DFT results

| formula | case | functional | remark | result |
|---|---|---|---|---|
| amorphous InGaZnO₄ cooled from the melt at 3 K/ps | O atom (neighbours Zn at 1.96 Å (which has 4 O), In at 2.04 Å (4 O), In at 2.13 Å (6 O), Zn at 2.15 Å (3 O); 2.62 Å from the defect) at an O vacancy (charge 0; the missing O was bonded to 1 In, 1 Ga and 2 Zn; nearest metals Zn at 1.7 Å, Ga at 1.8 Å, Zn at 2.3 Å, In at 2.4 Å and Zn at 2.9 Å), broadened by 1 eV, energy scale aligned to the experimental peak of ZnO | r²SCAN with half a core hole | not checked against measurements; a learned potential made the glass | peak absorption cross section at the oxygen K edge (1st peak out of 4) 0.58 Mb; σ_peak (O K-edge, 2nd of 4 peaks) 1.05 Mb; O K-edge XAS peak height (absolute cross section, 3rd of 4 peaks) 1.03 Mb; absolute height of the 4th of 4 oxygen K-edge XAS peaks 0.75 Mb |
| glassy In₂O₃ | O atom (neighbours In at 2.11 Å (which has 5 O), In at 2.12 Å (6 O), In at 2.13 Å (6 O), In at 2.34 Å (6 O)), sample 3, generated by quenching, no defect introduced, smeared by 1 eV, energy axis anchored to the peak position measured for ZnO | r²SCAN with a full core hole | not checked against measurements; a learned potential made the glass | peak absorption cross section at the oxygen K edge (1st peak out of 4) 1.24 Mb; σ_peak (O K-edge, 2nd of 4 peaks) 0.80 Mb; O K-edge XAS peak height (absolute cross section, 3rd of 4 peaks) 0.83 Mb; absolute height of the 4th of 4 oxygen K-edge XAS peaks 0.29 Mb |
| amorphous In-Ga-Zn oxide (In:Ga:Zn = 3:1:1) | O atom (neighbours Ga at 1.88 Å (which has 4 O), In at 2.10 Å (4 O), In at 2.12 Å (5 O); 2.56 Å from the defect) at an O vacancy (charge +2; the missing O was bonded to 3 In; nearest metals In at 2.6 Å, In at 2.6 Å, In at 2.7 Å, In at 3.1 Å and In at 3.5 Å), 1 eV broadening, energy scale calibrated to ZnO's measured peak | r²SCAN with a full core hole | not checked against measurements; a learned potential made the glass | peak absorption cross section at the oxygen K edge (1st peak out of 4) 1.00 Mb; σ_peak (O K-edge, 2nd of 4 peaks) 0.67 Mb; O K-edge XAS peak height (absolute cross section, 3rd of 4 peaks) 0.57 Mb; absolute height of the 4th of 4 oxygen K-edge XAS peaks 0.33 Mb |
| amorphous oxide with a metal composition of In:Ga:Zn = 4:2:3 | O atom (neighbours Zn at 1.87 Å (which has 4 O), Zn at 1.99 Å (4 O), In at 2.03 Å (4 O)), sample 3, generated by quenching, no defect introduced, smeared by 1 eV, energy axis anchored to the peak position measured for ZnO | LAK with a full core hole on r²SCAN geometries | not checked against measurements; a learned potential made the glass | peak absorption cross section at the oxygen K edge (1st peak out of 4) 0.84 Mb; σ_peak (O K-edge, 2nd of 4 peaks) 0.71 Mb; O K-edge XAS peak height (absolute cross section, 3rd of 4 peaks) 0.70 Mb; absolute height of the 4th of 4 oxygen K-edge XAS peaks 0.42 Mb |
| non-crystalline In-Ga oxide of metal composition In:Ga = 1:1 | O atom (neighbours Ga at 1.89 Å (which has 5 O), In at 2.13 Å (5 O), In at 2.14 Å (6 O)), sample 4, generated by quenching, no defect introduced, smeared by 1 eV, energy axis anchored to the peak position measured for ZnO | r²SCAN with a full core hole | not checked against measurements; a learned potential made the glass | peak absorption cross section at the oxygen K edge (1st peak out of 3) 1.01 Mb; σ_peak (O K-edge, 2nd of 3 peaks) 0.73 Mb; O K-edge XAS peak height (absolute cross section, 3rd of 3 peaks) 0.59 Mb |
| amorphous oxide with a metal composition of In:Ga:Zn = 2:1:1 | O atom (neighbours Ga at 1.90 Å (which has 6 O), Zn at 2.02 Å (4 O), In at 2.12 Å (5 O), In at 2.29 Å (6 O)), sample 3, generated by quenching, no defect introduced, smeared by 1 eV, energy axis anchored to the peak position measured for ZnO | LAK with a full core hole on r²SCAN geometries | not checked against measurements; a learned potential made the glass | peak absorption cross section at the oxygen K edge (1st peak out of 2) 1.19 Mb; σ_peak (O K-edge, 2nd of 2 peaks) 0.69 Mb |
| amorphous In-Ga-Zn oxide (In:Ga:Zn = 1:3:2) | O atom (neighbours Zn at 1.89 Å (which has 4 O), Zn at 1.92 Å (4 O), Zn at 2.03 Å (4 O), Ga at 2.07 Å (5 O)), defect-free, quenched sample 4, 1 eV broadening, energy scale calibrated to ZnO's measured peak | LAK with a full core hole on r²SCAN geometries | not checked against measurements; a learned potential made the glass | peak absorption cross section at the oxygen K edge (1st peak out of 3) 1.00 Mb; σ_peak (O K-edge, 2nd of 3 peaks) 0.75 Mb; O K-edge XAS peak height (absolute cross section, 3rd of 3 peaks) 0.73 Mb |
| amorphous oxide with a metal composition of In:Ga:Zn = 1:1:4 | O atom (neighbours Zn at 1.92 Å (which has 4 O), Zn at 2.00 Å (4 O), Zn at 2.01 Å (4 O), Zn at 2.05 Å (4 O); 2.42 Å from the defect) at an O vacancy (charge +2; the missing O was bonded to 1 Ga and 3 Zn; nearest metals Zn at 2.2 Å, Zn at 2.4 Å, Ga at 2.4 Å, Zn at 2.6 Å and Ga at 3.1 Å), broadened by 1 eV, energy scale aligned to the experimental peak of ZnO | LAK with a full core hole on r²SCAN geometries | not checked against measurements; a learned potential made the glass | peak absorption cross section at the oxygen K edge (1st peak out of 3) 1.13 Mb; σ_peak (O K-edge, 2nd of 3 peaks) 0.69 Mb; O K-edge XAS peak height (absolute cross section, 3rd of 3 peaks) 0.43 Mb |